DFT results

At the PBEsol level, L12 Mg3In (Pm-3m) (remark: not checked against measurements) shows a ballistic conductance per area (across the (001) plane) of 0.818 ×10¹⁵ S/m², a ballistic conductance per area (across the (110) plane) of 0.838 ×10¹⁵ S/m², a ballistic conductance per area (across the (111) plane) of 0.829 ×10¹⁵ S/m² and a ballistic conductance per area (mean over all planes) of 0.831 ×10¹⁵ S/m².
At the rev-vdW-DF2 level, the Ta(N(CH3)2)5 surface species on the Al-terminated (110) face of Al3Ta (remark: this method missed its lab check on binding energies) shows a harmonic free energy of adsorption at 10 Pa (200 °C) of 0.57 eV, a harmonic free energy of adsorption at 10 Pa (300 °C) of 0.87 eV and a harmonic free energy of adsorption at 10 Pa (400 °C) of 1.16 eV.
According to r2SCAN+SOC + Boltzmann transport with a constant mean free path, NaPt3O4 (Pm-3n) (r2SCAN lattice parameters and atomic positions) (remark: not checked against measurements) has a transverse orbital magnetoresistance Δρ/ρ (averaged over three axes, with field times mean free path at 100 T nm) of 1.0 %, a transverse orbital magnetoresistance Δρ/ρ (averaged over three axes, with field times mean free path at 1000 T nm) of 31 %, a longitudinal orbital magnetoresistance Δρ/ρ (averaged over three axes, with field times mean free path at 100 T nm) of 0.034 % and a longitudinal orbital magnetoresistance Δρ/ρ (averaged over three axes, with field times mean free path at 1000 T nm) of 0.49 %.
At the rev-vdW-DF2 level, atomic Sc adsorbed on Al/Sc-terminated Al3Sc(111) shows a shortest bond from adsorbate Sc to surface Al of 2.72 Å.
At the HSE06 level, Zn on Al's site in zinc-blende AlAs (F-43m) (charge -1) shows a distance from Zn to As (the 4 nearest As) of 2.46 Å and a stretching force constant between Zn and As (the 4 nearest As) of 4.4 eV/Å².
According to HSE06 ΔSCF on r2SCAN+rVV10 geometries, a surface Si atom (bonded to 3 Si, and to Cl of the adsorbate; 0.3 Å below the adsorbate-free surface's top heavy atom; one of 2 alike) beside reacted MoOCl4 (split into Cl2MoO (on Si) and 2 × Cl (on Si)) on pristine p(2×2)-reconstructed Si(100) with buckled dimers (adsorbed at an areal density of 0.85/nm²) (remark: its lab check passed, but had no case like this; other products may be lower) has a core-level Si 2p3/2 binding energy (from the vacuum level of the adsorbate-free surface, calibrated to one measured line) of 105.21 eV and a core-level Si 2p3/2 binding-energy shift (relative to the substrate's own line) of 0.92 eV.
At the r2SCAN ΔSCF level, an O atom (neighbours Ga at 1.79 Å (which has 4 O), In at 2.09 Å (5 O), In at 2.21 Å (4 O); 2.82 Å from the defect) at an O vacancy (charge 0; the missing O was bonded to 1 In, 1 Ga and 1 Zn; nearest metals In at 1.5 Å, Zn at 1.7 Å, Ga at 2.7 Å, Zn at 2.9 Å and Zn at 3.5 Å) in underdense amorphous InGaZnO4 of density 4.75 g/cm³ (remark: not checked against measurements; a learned potential made the glass; includes a lasting rearrangement of the glass) shows a core-level O 1s binding-energy shift (relative to its element's mean in the defect-free film) of -0.74 eV.
At the CCSD(T)//ωB97X-D3(BJ) level, gaseous Pt(O2CH) (name: (formato)platinum) (remark: not checked against measurements; lacks the spin-orbit correction) shows a vertical ionization energy of 9.15 eV.
According to transition-state theory on r2SCAN+rVV10, the reaction N-H* + MoO2Br2 → N-MoO2Br* + HBr at a full inhibitor layer of acetylacetone (enol) (bound by Hacac + NH2* → C5H7O2* + NH3; 3.4 per nm²), less one molecule per cell, on a-Si3N4 surface bearing 4.3 NH2 groups and 4.3 NH groups per nm² (10 Pa gas pressure, 1.16 nm² cell) (remark: not checked against measurements; from a constrained structure, not a true saddle; its edge-sharing tetrahedra may be unusually reactive; one patch of a glass that a learned potential made; the products lie above the transition state; the slab has a lower form; with estimated vibrations) has a log10 of the net rate per site in s⁻¹, ignoring competing reactions (250 °C) of -2.6, a log10 of the net rate per site in s⁻¹, ignoring competing reactions (400 °C) of -1.7 and a log10 of the net rate per site in s⁻¹, ignoring competing reactions (550 °C) of -1.2.
According to CCSD(T)//ωB97X-D3(BJ), the gas-phase electron-impact dissociative ionization e + CFClI2 → CClI2⁺ + F + 2e has a thermochemical threshold energy at 0 K of 11.89 eV.
According to r2SCAN, an O atom (bonded to 3 In; 3.61 Å from the defect) at interstitial H (charge +1; as a hydroxyl; nearest metals In at 2.5 Å, Ga at 2.6 Å, In at 2.7 Å, In at 2.7 Å and In at 2.8 Å) in non-crystalline In–Ga–Zn oxide with [In]:[Ga]:[Zn] = 3:1:1 (remark: such values missed their lab check; a learned potential made the glass) has a quadrupole coupling C_Q of ¹⁷O of 4.61 MHz and a field-gradient asymmetry η of 0.61.
According to LAK on r2SCAN geometries, an O atom (neighbours Ga at 1.80 Å (which has 4 O), Ga at 1.82 Å (4 O), Ga at 2.34 Å (4 O); 3.01 Å from the defect) at an O vacancy (charge 0; the missing O was bonded to 3 Ga; nearest metals Ga at 1.1 Å, Ga at 1.7 Å, Ga at 2.6 Å, Ga at 3.1 Å and Ga at 3.5 Å) in amorphous-phase Ga2O3 (remark: such values missed their lab check; a learned potential made the glass) has a quadrupole coupling C_Q of ¹⁷O of 5.19 MHz and a field-gradient asymmetry η of 0.73.
According to rev-vdW-DF2, the reaction TaCp(CO)2* → Ta(CO)2* + (Cp)* on Si-terminated TaSi2(10-12) (remark: this method puts whole depositions too far uphill; the surface itself rearranges) has a reaction energy (each species adsorbed separately) of 1.14 eV.
According to r2SCAN, N replacing O (N_O) in Cu2O (Pn-3m) (charge -1, atom: O with 4 Cu at 1.83 to 1.87 Å, 3.7 Å from the defect) has a Bader charge of O (ground state) of -1.11 e and a change in the Bader charge of O (from the perfect crystal) of -0.01 e.
At the r2SCAN level, the Σ19 (331)[1-10] symmetric tilt grain boundary in CsCl-type RhAl (remark: not checked against measurements) shows a grain boundary energy of 1.696 J/m² and an excess volume per area of 0.45 Å.
At the scalar-relativistic r2SCAN level, an isolated pair of neutral Zn and Re atoms (lowest electronic state found, spin-unrestricted) shows a net number of unpaired spins (0.35 Å apart) of 1, a net number of unpaired spins (0.4 Å apart) of 1, a net number of unpaired spins (0.45 Å apart) of 1, a net number of unpaired spins (0.5 Å apart) of 1, a net number of unpaired spins (0.6 Å apart) of 1 and a net number of unpaired spins (0.7 Å apart) of 1.